Simulation summary

amorphous HfO₂ surface with an initial OH density of 6.7 nm⁻², after uptake of 1.7 HCl nm⁻², cell area 1.20 nm² by r2SCAN+rVV10 (remark: a rebuilt layer, which a real surface needn't reach; one patch of a glass that a learned potential made) => r(Cl-Hf), average bond length for added Cl atoms bonded to 1 Hf 2.518 Å